Simulation summary

Q: What does CCSD(T) with measured sublimation enthalpies give for the reaction Pt(acac)2(g) + 6 N2H4(g) → Pt(s) + 6 HCN(g) + 4 CO(g) + 7 H2(g) + 6 NH3(g) (acac: acetylacetonate)?
A: The ΔH_298K for the reaction is 0.76 eV.

Q: What does ωB97M-V with measured sublimation enthalpies give for the reaction W(CH3)6(g) + (CH3)2NNH2(g) → W(s) + CH3NCH2(g) + HCN(g) + 5 CH4(g) (remark: this method missed its lab check)?
A: The ΔH_298K for the reaction is -5.25 eV.